DFT results

crystal, symmetry, system, functional, remark, energy of cleavage [J m⁻²]
monoclinic Pt1 Se4 Sn1, "P2/m, monoclinic", "2D sheet, 2 layers", PBE+D3(BJ), -, 0.50
monoclinic S8 Sn2 Ti1 Zr1, "P2, monoclinic", "2D sheet, 1 layer", MACE-MPA-0+D3(BJ) (machine-learned potential), -, 0.46
PtS2, P-3m1, "sheet, 2 layers", DFT (LDA), -, 0.35
HfSTe, P3m1, "sheet, 1 layer", PBE+D3(BJ), -, 0.43
monoclinic O6 Sn5 Zn1, "Pm, monoclinic", "2D sheet, 2 layers", PBE+D3(BJ), -, 0.48
monoclinic In1 Sb1 Te3, "C2/m, monoclinic", "2D sheet, 2 layers", PBE+D3(BJ), -, 0.44
TbLaTe6, Amm2, "sheet, 1 layer", PBE+D3(BJ), not the ground state, 0.55
2H-lanthanum dibromide, "P63/mmc, hexagonal", "2D sheet, 1 layer", PBE+D3(BJ), -, 0.25